Computed values

gaseous 1-C4H8, name: 1-butene by G0W0@ωB97X-D3(BJ)//ωB97X-D3(BJ) => ionization energy of occupied level 1, counted from the highest, degenerate levels grouped 9.9 eV, ionization energy of occupied level 2, counted from the highest, degenerate levels grouped 12.2 eV, ionization energy of occupied level 3, counted from the highest, degenerate levels grouped 12.7 eV, ionization energy of occupied level 4, counted from the highest, degenerate levels grouped 13.0 eV, ionization energy of occupied level 5, counted from the highest, degenerate levels grouped 13.9 eV, ionization energy of occupied level 6, counted from the highest, degenerate levels grouped 14.8 eV
gaseous MoO2(Me-amd), name: (N,N'-dimethylacetamidinato)dioxomolybdenum by G0W0@ωB97X-D3(BJ)//ωB97X-D3(BJ) (remark: not checked against measurements) => ionization energy of occupied level 1, counted from the highest, degenerate levels grouped 7.7 eV, ionization energy of occupied level 2, counted from the highest, degenerate levels grouped 9.1 eV, ionization energy of occupied level 3, counted from the highest, degenerate levels grouped 10.1 eV, ionization energy of occupied level 4, counted from the highest, degenerate levels grouped 10.8 eV, ionization energy of occupied level 5, counted from the highest, degenerate levels grouped 11.3 eV, ionization energy of occupied level 6, counted from the highest, degenerate levels grouped 11.5 eV
gaseous HfCl(NH2)2, name: diamidochlorohafnium by G0W0@ωB97X-D3(BJ)//ωB97X-D3(BJ) (remark: not checked against measurements) => ionization energy of occupied level 1, counted from the highest, degenerate levels grouped 6.5 eV, ionization energy of occupied level 2, counted from the highest, degenerate levels grouped 10.1 eV, ionization energy of occupied level 3, counted from the highest, degenerate levels grouped 11.6 eV, ionization energy of occupied level 4, counted from the highest, degenerate levels grouped 12.3 eV, ionization energy of occupied level 5, counted from the highest, degenerate levels grouped 13.2 eV, ionization energy of occupied level 6, counted from the highest, degenerate levels grouped 13.9 eV
gaseous AlMe2(CH2Ph), name: (benzyl)dimethylaluminium by G0W0@ωB97X-D3(BJ)//ωB97X-D3(BJ) => ionization energy of occupied level 1, counted from the highest, degenerate levels grouped 8.2 eV